DFT results

compound  space group  theory  remark  electron effective mass m* [m₀]
Tl2LaAcTeSe3  Pm, #6  DFT (PBEsol)  doubtful  1.22